Calculated properties

Q: What does r2SCAN give for P substituting for Si at the coincidence interface of tetragonal MoSi2(110) with Ta-terminated WC-type TaN(0001) (most stable site, one solute atom per 0.71 nm², matched at 4:9 surface cells, rotated by 0.1°, TaN strained by 2.8% and 2.5%) (remark: an idealized interface, with no sites tried inside the TaN)?
A: The distance between the phosphorus solute and its closest molybdenum neighbor is 2.42 Å, the distance between the phosphorus solute and its closest tantalum neighbor is 2.47 Å, the distance between the phosphorus solute and its closest silicon neighbor is 2.49 Å, the Bader charge of the P solute is -1.00 e and the Voronoi volume V$_V$ of solute P is 13.2 Å³.